α-cristobalite SiO2(101) with 4.9 single silanols per nm², band of the O-H stretch of hydrogen-bonded OH bonded to Si (the higher in wavenumber of 2 such; one mode per cell) at the reacting site after the step O-SiMe3* + SiH(NMe2)3 → O-SiH(NMe2)2* + SiMe3(NMe2) (earlier: SiMe3(NMe2) binds at O-H and loses NMe2 as HNMe2), 1.6 nm² cell by r²SCAN+rVV10 (remark: such values missed their lab check in r2SCAN+rVV10; the product may have lower forms) → ν̃_harm 3551 1/cm, harmonic vibrational frequency upon H-to-D isotopic substitution 2588 1/cm
clean Ru(0001), gain peak (mostly the antisymmetric deformation of CH3 bonded to N; the 2nd highest in wavenumber of 3 such) in the infrared difference spectrum (after less before, reacting groups only, field normal to the surface, 20 cm-1 line width) of the step Hf(NMe2)4 → Hf(NMe2)3* + NMe2*, 1.0 nm² cell by r²SCAN+rVV10 (remark: such values missed their lab check in r2SCAN+rVV10; the product may have lower forms) → ν̃_harm 1447 1/cm
otherwise H-covered Si(110), band of the Si-H stretch of SiH3 bonded to Si (the lower in wavenumber of 2 such; 2 modes per cell) at the reacting site after the step SiH3CH3(g) → SiH3* + CH3* (at two bonded surface atoms (bare Si and bare Si)), 1.3 nm² cell by rev-vdW-DF2 (remark: the product may have lower forms) → intensity-weighted average harmonic wavenumber 2130 1/cm
a-Si₃N₄ with NH₂ and NH surface densities of 4.3 and 4.3 nm⁻², band of the wag of NH2 bonded to Si (the higher in wavenumber of 2 such; one mode per cell) at the reacting site after the step N-H* + SiMe3(NMe2) → N-SiMe3* + HNMe2, 1.2 nm² cell by r²SCAN+rVV10 (remark: such values missed their lab check in r2SCAN+rVV10; one small patch, and a learned potential made the glass; the product may have lower forms) → ν̃_harm 735 1/cm
clean Mo(110), gain peak (mostly the symmetric C-H stretch of CH2 bonded to C and S) in the infrared difference spectrum (after less before, reacting groups only, field normal to the surface, 20 cm-1 line width) of the step EtSH → SEt* + H* (EtSH dissociates at a bond to H), 1.1 nm² cell by r²SCAN+rVV10 (remark: such values missed their lab check in r2SCAN+rVV10; the product may have lower forms) → ν̃_harm 3043 1/cm
amine-functionalized monoclinic HfO₂(001) (3.8 bridging NH₂ per nm², 3.8 bridging OH per nm²), band of the antisymmetric N-H stretch of weakly hydrogen-bonded NH2 bonded to two Hf (2 modes per cell) at the reacting site after the step N-H* + HfCl4 → N-HfCl3* + HCl, 1.1 nm² cell by PBEsol (remark: such values missed their lab check in r2SCAN+rVV10; the product may have lower forms) → intensity-weighted average harmonic wavenumber 3442 1/cm
zinc-blende GaSb [F-43m], Si on Sb's site next to a vacancy of Sb, charge +2, Cs symmetry, local vibrational mode: the 3rd highest of 3, mainly a stretch of Ga-Si by RPBE at r²SCAN's lattice → harmonic vibrational frequency (64-site supercell, single k-point) 322 1/cm
clean Rh(111), band of the bend of CH bonded to two C and Rh (mixed with the C-C stretch of CH bonded to two C and Rh; the 3rd highest in wavenumber of 6 such; 2 modes per cell) at the reacting site before the step C5H5* + H* → CpH (earlier: CpH dissociates at a bond to H), 1.0 nm² cell by PBEsol (remark: such values missed their lab check in r2SCAN+rVV10) → intensity-weighted average harmonic wavenumber 1019 1/cm